Computed values

1. reaction Pt(CH3)3Cp(g) + 73/8 O2(g) → Pt(s) + 8 CO2(g) + 19/4 H2(g) + 9/4 H2O(g): ωB97M(2) with measured sublimation enthalpies (remark: the same calculation in ωB97M-V missed its lab check) ΔH_rxn(298 K) -39.74 eV